DFT results

We ran r2SCAN with half a core hole on an O atom (neighbours Zn at 1.90 Å (which has 4 O), Zn at 1.93 Å (4 O), In at 2.08 Å (4 O)) in amorphous InGaZnO4 of low density (4.75 g/cm³) (defect-free, quenched sample 3, 1 eV broadening, energy scale calibrated to ZnO's measured peak) (remark: not checked against measurements; a learned potential made the glass) and found that its peak cross-section of the O K-edge absorption (1st of 2 peaks) is 1.10 Mb and its peak cross-section of the O K-edge absorption (2nd of 2 peaks) is 0.49 Mb.
We ran r2SCAN with half a core hole on an O atom (neighbours Ga at 1.88 Å (which has 4 O), In at 2.14 Å (5 O), In at 2.40 Å (6 O)) in amorphous mixed oxide of indium, gallium and zinc in the atomic proportions 10:1:1 (quenched sample no. 4, free of defects, convolved with a 1 eV broadening function, energies calibrated on the observed peak of ZnO) (remark: not checked against measurements; a learned potential made the glass) and found that its peak cross-section of the O K-edge absorption (the only peak) is 1.12 Mb.
We ran r2SCAN with a full core hole on the mean spectrum of 32 random O atoms in amorphous In2O3 (a-In2O3) (no defects, spectrum broadened by 1 eV and calibrated in energy to the experimental ZnO peak) (remark: not checked against measurements; a learned potential made the glass) and found that its peak cross-section of the O K-edge absorption (1st of 2 peaks) is 1.01 Mb and its peak cross-section of the O K-edge absorption (2nd of 2 peaks) is 0.74 Mb.
We ran r2SCAN with half a core hole on an O atom (neighbours Zn at 1.95 Å (which has 5 O), Zn at 2.10 Å (5 O), Zn at 2.11 Å (5 O), In at 2.22 Å (6 O)) in amorphous mixed oxide of indium, gallium and zinc in the atomic proportions 2:1:2 (quenched sample no. 3, free of defects, convolved with a 1 eV broadening function, energies calibrated on the observed peak of ZnO) (remark: not checked against measurements; a learned potential made the glass) and found that its peak cross-section of the O K-edge absorption (1st of 4 peaks) is 1.39 Mb, its peak cross-section of the O K-edge absorption (2nd of 4 peaks) is 0.79 Mb, its peak cross-section of the O K-edge absorption (3rd of 4 peaks) is 0.74 Mb and its peak cross-section of the O K-edge absorption (4th of 4 peaks) is 0.55 Mb.
When an O atom (neighbours Zn at 1.91 Å (which has 5 O), In at 2.16 Å (6 O), In at 2.21 Å (6 O), In at 2.26 Å (6 O)) in non-crystalline In-Zn oxide of metal composition In:Zn = 1:1 (quenched sample no. 4, free of defects, convolved with a 1 eV broadening function, energies calibrated on the observed peak of ZnO) is calculated with LAK with a full core hole on r2SCAN geometries (remark: not checked against measurements; a learned potential made the glass), the peak cross-section of the O K-edge absorption (1st of 2 peaks) is 0.89 Mb and the peak cross-section of the O K-edge absorption (2nd of 2 peaks) is 0.69 Mb.
When an O atom (of a hydroxyl; neighbours Zn at 1.99 Å (which has 4 O), Zn at 2.04 Å (5 O), Zn at 2.14 Å (5 O); H at 0.984 Å; 0.98 Å from the defect) at interstitial H (charge +1; as a hydroxyl; nearest metals Zn at 2.3 Å, Zn at 2.4 Å, Zn at 2.4 Å, Zn at 2.6 Å and Zn at 2.7 Å) in amorphous mixed oxide of indium, gallium and zinc in the atomic proportions 1:1:4 (spectrum broadened by 1 eV, photon energies calibrated using the experimental ZnO peak) is calculated with LAK with a full core hole on r2SCAN geometries (remark: not checked against measurements; a learned potential made the glass; includes a lasting rearrangement of the glass), the peak cross-section of the O K-edge absorption (the only peak) is 1.42 Mb.
When an O atom (of a hydroxyl; neighbours Ga at 1.99 Å (which has 5 O), Ga at 2.00 Å (4 O), In at 2.44 Å (6 O); H at 0.970 Å; 0.97 Å from the defect) at interstitial H (charge +1; as a hydroxyl; nearest metals Ga at 2.5 Å, Ga at 2.6 Å, In at 2.9 Å, In at 3.3 Å and Zn at 3.5 Å) in amorphous mixed oxide of indium, gallium and zinc in the atomic proportions 1:3:2 (spectrum broadened by 1 eV, photon energies calibrated using the experimental ZnO peak) is calculated with r2SCAN with a full core hole (remark: not checked against measurements; a learned potential made the glass), the peak cross-section of the O K-edge absorption (1st of 2 peaks) is 1.46 Mb and the peak cross-section of the O K-edge absorption (2nd of 2 peaks) is 0.45 Mb.
When an O atom (neighbours Ga at 1.89 Å (which has 5 O), In at 2.13 Å (5 O), In at 2.14 Å (6 O)) in non-crystalline In-Ga oxide of metal composition In:Ga = 1:1 (quenched sample no. 4, free of defects, convolved with a 1 eV broadening function, energies calibrated on the observed peak of ZnO) is calculated with LAK with a full core hole on r2SCAN geometries (remark: not checked against measurements; a learned potential made the glass), the peak cross-section of the O K-edge absorption (1st of 3 peaks) is 1.01 Mb, the peak cross-section of the O K-edge absorption (2nd of 3 peaks) is 0.71 Mb and the peak cross-section of the O K-edge absorption (3rd of 3 peaks) is 0.57 Mb.